First-principles data

| compound | symmetry | case | theory | remark | result |
|---|---|---|---|---|---|
| surface reaction CH<sub>3</sub>CHCH* → CH<sub>2</sub>CHCH* + H* over η2-CuAl(001) (Al/Cu termination, b < c < a setting) | - | - | optB88-vdW//rev-vdW-DF2 | not checked against measurements | Δ<sub>r</sub>E for separately adsorbed species -0.14 eV |
| beta-Si3N4 | P63/m | B on Si's site next to a vacancy of N, on the N site with 3 Si neighbours at a mean 1.73 Å, net spin 0 μB at charge 0 and 1 μB at charge -1 | HISS | one charge is never the lowest (negative U); such values missed their lab check | ΔE<sub>rel</sub> at q = 0, initial geometry q = -1 0.94 eV; Huang–Rhys factor in charge state 0, starting from the geometry of charge state -1 18; effective phonon energy ħΩ in charge state 0, along the 0/-1 configuration coordinate 45 meV; ΔE<sub>rel</sub> at q = -1, initial geometry q = 0 0.89 eV; Huang–Rhys factor in charge state -1, starting from the geometry of charge state 0 17; effective phonon energy ħΩ in charge state -1, along the 0/-1 configuration coordinate 44 meV |
| amorphous InGaZnO_x (In/Ga/Zn molar ratio 10/1/1) | - | O vacancy (charge +1; the missing O was bonded to 2 In and 1 Ga; nearest metals In at 1.8 Å, In at 2.2 Å, Ga at 2.8 Å, In at 3.2 Å and In at 3.5 Å) | r2SCAN | not checked against measurements; a learned potential made the glass; it may ionize in a larger cell; this form is never the stable one in HSE06 | rms width of the whole ESR spectrum from In, Ga and H hyperfine coupling 448.3 mT; residual In, Ga and H hyperfine-induced ESR width without the dominant nucleus (SD of the full spectrum about its centre) 21.6 mT; normalized participation ratio of the spin density (~180-atom cell) 0.034 |
| electron-induced fragmentation of AsCl<sub>2</sub>(hmds) vapor into AsCl<sub>2</sub> + hmds⁺ (rearranged) + 2 e⁻ | - | hmds: bis(trimethylsilyl)amido | ωB97M-V//ωB97X-D3(BJ) | not checked against measurements | 0 K thermochemical threshold energy 8.76 eV |
| gaseous Zn(iPr)2 | - | name: diisopropylzinc | binary-encounter-Bethe (BEB) theory on G0W0 levels//ωB97X-D3(BJ) | not checked against measurements | rate coefficient for ionization by electron impact (Maxwell–Boltzmann distribution, k_BT_e = 2 eV) 6.3e-16 m³/s; rate coefficient for ionization by electron impact (Maxwell–Boltzmann distribution, k_BT_e = 3 eV) 4.6e-15 m³/s; rate coefficient for ionization by electron impact (Maxwell–Boltzmann distribution, k_BT_e = 5 eV) 2.9e-14 m³/s; rate coefficient for ionization by electron impact (Maxwell–Boltzmann distribution, k_BT_e = 10 eV) 1.5e-13 m³/s |
| reaction Ni(iPr-dad)2* → Ni(CH3CH(CH3)NCHCHNC(CH3)CH3)(iPr-dad)* + H* on Ni/Si-terminated NiSi(111) precovered with 3.9 CH3 per nm² | - | 1.54 nm² cell, iPr-dad: 1,4-diisopropyl-1,4-diazabutadiene | optB88-vdW//rev-vdW-DF2 | the same calculation in rev-vdW-DF2 missed its lab check on clean surfaces' barriers; it binds differently on the clean surface | transition-state energy relative to that on the clean surface, both referenced to the gas phase 1.00 eV |
| reaction CoCp(CO)2* → Co(CO)2* + (Cp)* on Si-terminated CoSi2(111) precovered with 2.7 N(CH3)2 per nm² | - | slab cell with a surface area of 1.49 nm² | harmonic transition-state theory on RPBE//rev-vdW-DF2 | a lower path may have been missed; the saddle is mainly another motion than the bond's breaking; may be too fast, as any rise to the separated fragments isn't counted; DFT didn't follow the whole path | common logarithm of the reaction probability per surface collision from the gas phase at 300 °C, layer blocking not included -18.7 |
| bare (110)-oriented tungsten surface | - | ordered monolayer of the carboxylic acid C9H18O2 (R-COOH → RCOO* + ½ H2, R = octyl) | BEEF-vdW on rev-vdW-DF2 geometries | this kind of calculation missed its lab check; at one density or more, a carboxylate has bent over, and binds through its carbon too | packing density with the lowest energy per molecule among 3.54, 4.04 and 4.72 3.54 molecules/nm² |
| zinc blende BN | - | Zn incorporated on the B sublattice, overall spin moment 2 μB when the defect charge is +1, 1 μB when it is 0 | DD-r2SCAN | such values missed their lab check | vertical transition energy for radiative electron capture, initial charge state +1 5.83 eV; optical ionization energy (vertical) for electron detrapping from charge 0 6.57 eV; vertical optical emission energy, defect to valence band, charge 0 before capture 0.11 eV; vertical absorption energy for exciting a valence band electron to the defect at charge +1 0.85 eV |
| wurtzite AlN | P63mc | Mg on Al's site, net spin 1 μB at charge 0 and 0 μB at charge -1 | DD-r2SCAN | such barriers missed their lab check, and real ones can be far lower | Marcus barrier height for hole trapping at the defect with charge -1 0.03 eV |
| vacant Si site near the interface of Al<sub>2</sub>O<sub>3</sub> on 4H-SiC(0001) | - | in 4H-SiC, 1.4 Å from C-face Al<sub>2</sub>O<sub>3</sub>/4H-SiC(000-1) interface 2, site coordinated by 4 C | HSE06 | one site in one model; the defect moves or rebonds away from this site; this method missed its lab check | isotropic part of the C-13 hyperfine tensor on the atom with the most spin, charge state +1 110.2 MHz |
| amorphous phase of Nb<sub>2</sub>O<sub>5</sub> | - | reaction Nb-O + HBr → Nb-Br + H-O of one molecule with one Nb-O bond, one bond selected for low E<sub>TS</sub>, r = 2.09 Å, CN(attacked Nb) = 5 O, CN(leaving O) = 2 Nb, θ(Nb–O–Nb) = 127° | r2SCAN+rVV10 | this method missed its lab check on reaction energies; a learned potential made the glass; other bonds change too; the search is unsure in glasses with a metal; the molecule falls apart with no barrier; the attacked bond doesn't fully break | energy of reaction from the separated gas molecule and glass, negative when energetically favored -1.13 eV |
| unsupported (010) nanosheet comprising 6 cationic layers of orthorhombic Pca21-ZrO<sub>2</sub> | - | polar axis [001], NH occupying surface O sites at a coverage of 2 per 27 Å² on each face | r2SCAN+rVV10 | not checked against measurements; the bare film is only metastable; sensitive to the arrangement of H | change in ionization potential relative to the bare film (from the bulk VBM, averaged over both surfaces) -1.46 eV |
| non-crystalline In-Ga oxide of metal composition In:Ga = 2:1 | - | O atom (bonded to 2 In and 2 Ga; 2.78 Å from the defect) at interstitial H (charge +1; as a hydroxyl; nearest metals In at 2.5 Å, Ga at 2.6 Å, In at 2.6 Å, Ga at 2.8 Å and In at 2.8 Å) | LAK on r2SCAN geometries | such values missed their lab check; a learned potential made the glass | ¹⁷O NMR quadrupolar coupling parameter C_Q 2.99 MHz |
| cubic Y<sub>2</sub>O<sub>3</sub> | - | complex of a substitutional nitrogen impurity at the oxygen site and an oxygen vacancy (NO–VO), charge +2, spin 1/2, about C1 symmetry, nucleus: O with 4 Y at 2.16 to 2.35 Å, 3.13 Å from the atom with the most spin | HSE06 | - | ¹⁷O HFC principal value A<sub>ii</sub> (lowest in magnitude) 0.18 MHz; intermediate-magnitude principal value of the ¹⁷O hyperfine tensor 0.36 MHz; principal component of A(¹⁷O) with the largest absolute value -4.91 MHz; core-polarization contribution to the ¹⁷O isotropic hyperfine coupling constant 1.20 MHz |
| wurtzite GaN | P63mc | Ca on Ga's site next to In on Ga's site, charge 0, spin 1/2, about C1 symmetry, nucleus: Ca with 4 N at 2.20 to 2.26 Å, part of the defect, 2.26 Å from the atom with the most spin | HSE06 | the isotropic part lacks core polarization | ⁴³Ca hyperfine tensor eigenvalue of smallest absolute value -5.00 MHz; middle principal ⁴³Ca hyperfine interaction constant by absolute value -5.08 MHz; largest-magnitude principal value of the ⁴³Ca hyperfine tensor -26.2 MHz |
| ferroelectric orthorhombic (Pca2_1) Hf<sub>0.5</sub>Zr<sub>0.5</sub>O<sub>2</sub>(111) sandwiched between short-circuited Rh(111) electrodes | - | 6 cation planes thick, ordered alloy, fcc Rh strained to fit the film, abrupt single-domain model, polarization counted from cubic fluorite, with 1/2 N added for each outermost cation at its top interface, polarized toward the top interface, at the interface that the polarization points toward | r2SCAN+rVV10 | not checked against measurements | areal density of contacts between nitrogen in the film and rhodium in the electrode 13.3 per nm²; d<sub>min</sub>(N_film–Rh_electrode) 1.89 angstrom; mean interfacial bond length between film N and electrode Rh 1.98 angstrom; areal density of contacts between oxygen in the film and rhodium in the electrode 6.6 per nm²; d<sub>min</sub>(O_film–Rh_electrode) 2.17 angstrom; mean interfacial bond length between film O and electrode Rh 2.18 angstrom |
| Ga dangling bond with three N back-bonds plus an added H atom near the interface between Si<sub>3</sub>N<sub>4</sub> and the polar faces of GaN | - | interface 1 (Si<sub>3</sub>N<sub>4</sub> on Ga-polar GaN(0001)), 0.6 Å into the GaN | r2SCAN | one site in one model; a lower structure may be missing; a form with H as a separate proton is probably lower; not checked against measurements | energy gained by binding H, relative to interstitial H 4.9 Å into GaN, for E<sub>F</sub> at the GaN valence-band edge -1.65 eV |
| Al(N(CH3)2)3 adsorbed on Al-terminated θ-CuAl2(001) precovered with 8.2 Cl per nm² | - | slab cell with a surface area of 1.83 nm² | optB88-vdW//rev-vdW-DF2 | a rough estimate, and no saddle; the path's top lies elsewhere | energy barrier for the molecule to penetrate the adlayer, relative to the gas phase 0.95 eV |
| the reaction Sc(N(CH3)2)3* → Sc(N(CH3)2)2* + N(CH3)2* on Al/Sc-terminated Al3Sc(111) precovered with 10.3 H per nm² | - | 2.03 nm² cell | harmonic transition-state theory on r2SCAN+rVV10//rev-vdW-DF2 | the same calculation in rev-vdW-DF2 missed its lab check on clean surfaces' barriers; may be too fast, as any rise to the separated fragments isn't counted | common logarithm of the reaction probability per surface collision from the gas phase at 300 °C, layer blocking not included 0.0 |
| Si(100)-(2×1), with one Cl on each dimer atom | - | one impact of a neutral 25 eV Cl atom, incident along the normal, on a line that passes 1.91 Å from Si 1.2 Å below the top and 0.14 Å from Si 2.5 Å below the top, slab at 0 K, depths below the host's highest atom, negative above it | r2SCAN molecular dynamics | one trajectory, not a mean | net potential-energy increase ΔE<sub>p</sub> after 33.3 fs -0.58 eV; net potential-energy increase ΔE<sub>p</sub> after 38.6 fs -0.53 eV; net potential-energy increase ΔE<sub>p</sub> after 51.7 fs 11.09 eV; net potential-energy increase ΔE<sub>p</sub> after 90.5 fs 12.66 eV; net potential-energy increase ΔE<sub>p</sub> after 257.4 fs 11.73 eV; net potential-energy increase ΔE<sub>p</sub> after 383.4 fs 8.18 eV |
| isolated Pt adatom at the A step of stepped Cu(111) (square microfacet) | - | - | r2SCAN+rVV10 | the adatom is metastable, as it's lower once it enters or rearranges the surface | step attachment energy at the ascending step edge, relative to the terrace (negative if bound to the step) -1.101 eV |
| Ge-Ge bond oxidation by aqueous H<sub>2</sub>SO<sub>5</sub> in wet etching of germanium (modeled as a Ge(GeH<sub>3</sub>)<sub>2</sub>(OH)-GeH<sub>3</sub> cluster) | - | one-step oxidation mechanism, with 3 additional explicit waters, etchant as a preformed complex at 1 M | ωB97M-V/SMD//B3LYP-D4 | this method missed its lab check | G<sub>rel</sub> of the reactant complex (RC) at 25 °C, with the infinitely separated reactants set to zero 3.1 kJ mol⁻¹; Gibbs free energy of the product complex relative to the separated reactants at 25 °C -378.0 kJ mol⁻¹ |
| Al(MeCp)(CH3) adsorbed on Al-terminated D023-ZrAl3(110) | - | - | rev-vdW-DF2 | this method missed its lab check; some starts fell apart, so it may be short-lived | formation energy relative to Al(s), CH<sub>4</sub>(g) and H<sub>2</sub>(g) 5.67 eV |